DFT results

La2NiAgZn (001) surface in P21/m, No. 11, 20.7 Å film
functional: DFT-r2SCAN
DOS near E_F (about ±0.2 eV): 0.720 states/eV per atom

TeSe (010) surface in P212121, No. 19, 6.6 Å film
functional: HSEsol
remark: doubtful: this k-mesh is coarse for a metal
ionization potential (IP): 5.0 eV

SiP (silicon phosphide) in R3m, No. 160, 2D slab, 1 layer
functional: rVV10
hole eff. mass (directional harmonic avg.): 2.974 mₑ

Y8Bi2TeS5 in Immm
functional: DFT-r2SCAN
D_calc: 5.900 g/cm^3
average nearest-neighbor distance ⟨d_NN⟩: 2.852 Å
lattice parameter a: 8.259 Å
length of lattice vector b: 8.269 Å
length of lattice vector c: 11.68 Å
average nearest-neighbor distance around Te (CN = 6): 2.911 Å

Ge5Si2C in Pm, No. 6, neutral vacant C site (Va_C), 32-atom cell, from the pure elements
functional: PET-MAD-S 1.6 (machine-learned potential)
E_form: -0.3 eV

Ca12SnSi3O4 in Im-3m, No. 229
functional: DFT-r2SCAN
D_calc: 2.920 g/cm^3
average nearest-neighbor distance ⟨d_NN⟩: 2.562 Å
lattice parameter a: 9.475 Å
average nearest-neighbor distance around Sn (CN = 12): 3.377 Å
average nearest-neighbor distance around Si (CN = 12): 3.341 Å

KAcSeTe in R3m, No. 160, neutral vacant Te site (Va_Te), 28-atom cell
functional: DFT-HSE06
theoretical largest energy gap near the Fermi level: 1.916 eV
total spin moment m_s of the cell: 0.000 Bohr magnetons
max. atomic spin moment m_s: 0.000 Bohr magnetons

Zn4SSe2Te in I-4
functional: DFT-HSE06
theoretical largest energy gap near the Fermi level: 2.341 eV
theoretical highest occupied to lowest unoccupied eigenvalue gap: 2.341 eV

HfVS2Se2 in Pm, No. 6, 2D slab, 1 layer
functional: vdW-DF2
remark: doubtful
work function: 6.0 eV

Y3Ru2Au (110) surface in P4/mmm, No. 123, 4.8 Å film
functional: DFT-HSE06
theoretical band gap: 0.0 eV

Ta5VCr2 in I4/mmm, No. 139
functional: MACE-MPA-0 (machine-learned potential)
polycrystalline transverse sound velocity: 2.207 km/s
θ_D^el: 293.4 K

Ba2Au3AgGa4 in C222, No. 21, Ca substitutional on Ba (Ca_Ba), 1 in 6
functional: DFT-HSE06
substitution energy: 0.2 eV

Hf5CuPb3 in P63/mcm, Ta substituting for Hf (8-fold site), 10% Ta
functional: DFT-HSE06
DOS near E_F (about ±0.4 eV): 0.567 states/eV per atom

Ta2CSeTe in P3m1, No. 156, N substitutional on C (N_C), 1 in 7
functional: rev-vdW-DF2
substitution energy: -0.6 eV

SrB2PtO6 in R-3, Co substituting for B, 1 in 8
functional: DFT-PBEsol
remark: doubtful: two programs disagree under PBEsol
total spin moment m_s of the cell: 4 Bohr magnetons
max. atomic spin moment m_s: 2.651 Bohr magnetons

Mo3VTe8 in Imm2, No. 44, neutral Mo antisite on the Te site (Mo_Te) (site 3 of 4), 24-atom cell
functional: PBEsol+DMFT
largest local d moment surviving at long times in the paramagnet: 0.655 Bohr magnetons
largest unscreened (instantaneous) d-shell local moment: 2.024 Bohr magnetons